compound & space group & system & functional & result \\
\hline
Au2TaF3 & C2/c & - & DFT-r2SCAN & density 10.82 g/cm³; energy above competing phases 61 meV/atom; cohesive energy 4.95 eV/atom; states at Fermi level 0.25 per eV per atom \\
NbOF & P21/c & ISPIN = 1 & DFT-r2SCAN & density 5.45 g/cm³; cohesive energy 6.00 eV/atom \\
Ta2VMnFe2Sb3 & P3m1 & - & DFT-r2SCAN & density 9.95 g/cm³; energy above competing phases 77 meV/atom; cohesive energy 4.67 eV/atom; states at Fermi level 0.41 per eV per atom \\
LiTi3Te6 & P-3m1 & - & r2SCAN+rVV10 & density 5.89 g/cm³; energy above competing phases 11 meV/atom; cohesive energy 4.02 eV/atom; states at Fermi level 0.51 per eV per atom \\
SrSn3Se4 & Pm-3m & - & r2SCAN+rVV10 & density 5.68 g/cm³; energy above competing phases 38 meV/atom; cohesive energy 3.81 eV/atom; states at Fermi level 0.01 per eV per atom \\
GeW2O6 & P21/c & - & r2SCAN+rVV10 & density 9.48 g/cm³; energy above competing phases 46 meV/atom; cohesive energy 6.26 eV/atom \\
Al3HfSi & Cm & - & DFT-r2SCAN & density 5.75 g/cm³; energy above competing phases 126 meV/atom; cohesive energy 4.59 eV/atom; states at Fermi level 0.31 per eV per atom \\
PtIr2O6 & P21/c & - & DFT-r2SCAN & density 11.66 g/cm³; energy above competing phases 15 meV/atom; cohesive energy 4.93 eV/atom; states at Fermi level 0.36 per eV per atom \\
SnWSe5 & P1 & - & r2SCAN+rVV10 & density 6.21 g/cm³; energy above competing phases 62 meV/atom; cohesive energy 4.02 eV/atom \\
Sn2ZrSe6 & C2/c & - & r2SCAN+rVV10 & density 5.25 g/cm³; energy above competing phases 131 meV/atom; cohesive energy 3.92 eV/atom \\
MoAuN & P-31m & - & DFT-r2SCAN & density 13.15 g/cm³; energy above competing phases 33 meV/atom; cohesive energy 4.94 eV/atom; states at Fermi level 0.28 per eV per atom \\
Rh4V3LiSb3Te & P-43m & - & DFT-r2SCAN & density 7.96 g/cm³; energy above competing phases 88 meV/atom; cohesive energy 4.43 eV/atom; states at Fermi level 0.21 per eV per atom \\